First-principles data

[DFT (PBEsol)] TiN in Fm3̄m, no. 225, open step along [112̄] on the N-terminated (111) surface, unreconstructed, one layer high, from the vicinal (153) surface with terraces 4.5 Å wide, second lowest-energy edge termination in PBEsol at midway chemical potentials, whose least coordinated atom is N with 2 neighbours, stoichiometric: number of missing neighbors within 2.53 Å per step period, in excess of those of the terraces = 2, repeat distance along the step = 5.16 angstrom, ledge height = 2.43 angstrom
[scalar-relativistic LDA] Fe–La pair (neutral atoms, isolated), collision: head-on, energy: CM frame, electronic state: lowest found (remark: not checked against measurements): distance of closest approach r_0 at E = 1 eV = 1.522 angstrom, distance of closest approach r_0 at E = 3 eV = 1.485 angstrom, distance of closest approach r_0 at E = 10 eV = 1.393 angstrom, distance of closest approach r_0 at E = 30 eV = 1.248 angstrom, distance of closest approach r_0 at E = 100 eV = 1.043 angstrom, distance of closest approach r_0 at E = 300 eV = 0.844 angstrom
[CCSD(T)//ωB97X-D3(BJ)] the gas-phase ion-pair formation e⁻ + LuF2 → LuF⁺ + F⁻ + e⁻ (remark: not checked against measurements): thermochemical threshold at 0 K = 9.50 eV
[HSE06 on r2SCAN geometries] amorphous InGaZnO_x (In/Ga/Zn molar ratio 1/3/2), O atom (bonded to 1 In, 1 Ga and 3 Zn; 3.98 Å from the defect) at interstitial H (charge -1; as H on metal; nearest metals In at 1.7 Å, Zn at 1.9 Å, Ga at 2.3 Å, Ga at 2.9 Å and In at 3.3 Å) (remark: such values missed their lab check; a learned potential made the glass; usually not the lowest form at this charge): nuclear quadrupole coupling constant C_Q of ¹⁷O = 1.84 MHz
[r2SCAN+rVV10//rev-vdW-DF2] surface step Co(NO)(ads) → Co(ads) + NO(ads) on CoAl(110) with mixed Al/Co termination (remark: this method puts whole depositions too far uphill; the energy of spin polarization is rev-vdW-DF2's; the program warned about an electronic state; the slab's lower magnetic state isn't used): Δ_rE for separately adsorbed species = -0.02 eV
[PBEsol + Boltzmann transport] AlB2-type ScB₂ (remark: the same calculation in r2SCAN missed its lab check): ρ_ph along the a axis at 673 K = 23.4 μΩ-cm, c-axis phonon-limited resistivity at 673 K = 28.0 μΩ-cm, average electrical resistivity over crystal directions at 673 K, phonon scattering only = 24.7 μΩ-cm
[HISS] threefold-coordinated As with a dangling bond (bonded to three Ga) near the HfO₂/GaAs(110) interface, 1.2 Å into the GaAs from interface 2, the lower (110) face of GaAs against HfO2, total charge 0, reaction: As• + H2 → As-H + H (remark: one path at one site in one model; the dangling bond's spin starts on another atom; the released atom ends up bonded, not free; not checked against measurements): initial-state energy relative to the isolated neutral dangling bond and gas-phase H₂ = 0.36 eV, TS energy referenced to the separated reactants, neutral dangling bond and gas-phase H₂ = 1.29 eV, FS energy referenced to the separated reactants, neutral dangling bond and gas-phase H₂ = 0.22 eV, total-energy change from separated reactants to separated products = 1.45 eV
[PBEsol on r2SCAN geometries] NiSi in Pnma, no. 62, ruthenium diffusing by the vacancy mechanism, Ni-site species + V_Ni pair, cell setting b < a < c, chemical-potential range cut off by elemental precipitation or spontaneous vacancies, stability against other compounds not imposed (remark: the same calculation in r2SCAN missed its lab check; diffusion in real samples may be far faster): diffusion activation energy at the equilibrium vacancy concentration under Ni-rich conditions = 4.73 eV, diffusion activation energy at the equilibrium vacancy concentration under Si-rich conditions = 3.55 eV
[r2SCAN-D4//ωB97X-D3(BJ)] gas-phase dissociative electron attachment e⁻ + n-Si4H10 → Si2H5⁻ + Si2H5, parent molecule: tetrasilane (remark: not checked against measurements): thermochemical threshold at 0 K = 1.21 eV
[scalar-relativistic r2SCAN] B–Y pair (neutral atoms, isolated), lowest unrestricted SCF solution located: ⟨S²⟩(R = 0.125 Å) = 2.00, ⟨S²⟩(R = 0.15 Å) = 2.00, ⟨S²⟩(R = 0.2 Å) = 2.00, ⟨S²⟩(R = 0.25 Å) = 2.00, ⟨S²⟩(R = 0.3 Å) = 2.00, ⟨S²⟩(R = 0.35 Å) = 2.00
[PBE0-D3(BJ)//ωB97X-D3(BJ)] gaseous SiMe2F, name: fluorodimethylsilicon (remark: this method's mean absolute error is over its lab check's limit): adiabatic electron affinity (AEA) = 1.01 eV
[HSE06 on r2SCAN+rVV10 geometries] a vacancy of O at the head-to-tail 90° domain wall on (011) in polar orthorhombic (Pca21) HfO2, a twin that exchanges b and c, by the operation (a,c,b), charge +2, defect at (0.25, 0.75, 0.75) of the non-polar parent's cell, 3-fold O site, one defect per 74 Å² of wall, wall moving with oxygen staying in its cation tetrahedron (remark: not checked against measurements): barrier to domain-wall motion in the defect-free reference, same wall area = 0.060 eV
[DD-RSH-CAM] hexagonal La₂O₃ in P3̄m1, no. 164, Mo_La defect: emission linewidth at 300 K for electron capture by the +3 charge state = 0.80 eV
[LAK + Boltzmann transport with a constant mean free path] Y2CoGa8 in P4/mmm, r2SCAN structure (remark: the same calculation in r2SCAN missed its lab check; so anisotropic that a polycrystal's value can lie far from the mean): ordinary low-field Hall coefficient R_H for B ∥ a at 295 K (negative for electrons) = -3.52 ×10⁻¹⁰ m³/C, weak-field ordinary Hall constant at 295 K for a c-axis field (positive if hole-like) = -2.98 ×10⁻¹⁰ m³/C, ordinary ⟨R_H⟩ (295 K, B → 0, orientation average) = -3.34 ×10⁻¹⁰ m³/C
[r2SCAN meta-GGA] amorphous InGaZnO_x (In/Ga/Zn molar ratio 1/1/2), Zn atom (neighbours O at 1.85, 1.92 and 2.02 Å; H at 1.65 Å; nearest metal Zn at 2.85 Å; 1.65 Å from the defect) at interstitial H (charge 0; as H on metal; nearest metals Zn at 1.6 Å, Zn at 2.1 Å, Zn at 2.8 Å, Zn at 3.2 Å and In at 3.3 Å) (remark: a learned potential made the glass; the structure isn't a minimum in HSE06; the isotropic part lacks core polarization; this form is never the stable one in HSE06): A_iso(⁶⁷Zn) = -1.5 MHz, ⁶⁷Zn hyperfine principal value (smallest in magnitude) = -1.0 MHz, intermediate-magnitude principal component of the zinc-67 hyperfine interaction = 23.0 MHz, principal value of A(⁶⁷Zn) with the largest magnitude = -26.4 MHz
[r2SCAN+rVV10 with HSE06 band edges] alpha-As₂Te₃ in C2/m, no. 12, Siᵢ defect, under the most favourable growth conditions for the dopant, Δμ_Si = -0.28 eV relative to the elemental phase (remark: a lower state may be missing; the guest may have taken a host atom's site; not checked against measurements): formation energy (charge 0, Fermi level at VBM) = 1.27 eV
[B3LYP-D4/C-PCM] second transition state in the aqueous cleavage of the Hf-O bond of Hf(OH)3-OHf(OH)3 (a cluster model of HfO2) by two HF, 3 further explicit waters, etchant at 1 mol/L, its parts already together, a path on which the metal first binds the new group; at this point: Hf-F forms and 2 H transfers: Hf–O distance to the leaving group = 2.181 angstrom, imaginary-mode frequency ν_i (magnitude) = 65 cm^-1, length of the forming Hf–F bond = 3.276 angstrom, angle between the incoming and leaving groups at the reaction center = 75 °
[PBEsol on r2SCAN geometries] Ru_i in amorphous In₂O₃, net charge -1, Fermi energy at midgap, cell average over ground-state sites (remark: not checked against measurements; a learned potential made the glass; charge or spin leaves the guest in some cells): solution energy referenced to bulk Ru = 2.54 eV, solution energy (atomic Ru reference) = -5.23 eV
[rev-vdW-DF2] Zr(CH3)2Cp adsorbed on Si-terminated ZrSi2(021) (axes c < a < b): net atoms-in-molecules (AIM) charge of the adsorbate = 0.03 e, ΔΦ upon adsorption (1 adsorbate per 0.92 nm²) = -0.99 eV, ω_max of the adsorbate (harmonic) = 3153 cm^-1
[ωB97M-V//r2SCAN+rVV10] AlCl₃ on a-Al₂O₃ with 7.2 F per nm², non-dissociative adsorption, θ = 0.90 nm⁻² (remark: not checked against measurements; one small patch, and a learned potential made the glass; counts from the monomer, though the vapour can be largely dimers; the surface is metastable, as it has a lower form; a bond of the surface opens): E_ads (negative for stable adsorption) = -1.96 eV
[PBEsol on HSE06 geometries] alpha-quartz SiO2 in P3221, Ga on Si's site next to N on O's site, charge +1, spin 1/2, about C1 symmetry, nucleus: Si with 3 O at 1.59 to 1.63 Å and 1 N at 1.82 Å, 1.82 Å from the atom with the most spin (remark: the isotropic part lacks core polarization): isotropic part of the ²⁹Si hyperfine tensor = 12.9 MHz, ²⁹Si anisotropic HFCC A_aniso (A∥ = A_iso + 2A_aniso) = -1.18 MHz
[r2SCAN+rVV10] SiCl₂ over Ru(0001) partly covered by a (2×2) O adlayer of one-quarter monolayer in hcp threefold hollows, non-dissociative adsorption, θ = 0.99 nm⁻² (remark: a bond of the surface opens): surface preparation energy (distortion to the adsorption geometry) = 1.88 eV, adsorbate distortion energy = 0.12 eV, interaction energy (E_int) of the distorted fragments, adsorbate and surface = -5.70 eV, adsorption energy contribution from nonlocal vdW correlation = -0.43 eV, change in zero-point vibrational energy on adsorption = 0.07 eV, ω_max of the adsorbate (harmonic) = 809 cm^-1
[a collision-limit estimate on ωB97M-V//PBE0-D3(BJ)] gas-phase reaction MoCl(NH2)4 → Mo(NH2)4 + Cl (remark: not checked against measurements): log10 of an upper bound on the high-pressure rate constant in s⁻¹ at 200 °C = -19.5, log10 of an upper bound on the high-pressure rate constant in s⁻¹ at 300 °C = -13.4, log10 of an upper bound on the high-pressure rate constant in s⁻¹ at 400 °C = -9.1
[PBE0-D3(BJ)//ωB97X-D3(BJ)] the gas-phase dissociative electron attachment e⁻ + Ta(NtBu)(NEt2)3 → Ta(NtBu)(NEt2)2 + NEt2⁻ (remark: not checked against measurements): thermochemical threshold at 0 K = 3.28 eV